Simulation summary

HSE06 predicts that orthorhombic Be1 O2 Zn1 in Pna2$_{1}$ (remark: or more) has a least vertical distance from the electrons' band to the next, near its edge, in HSE06 of 3 eV.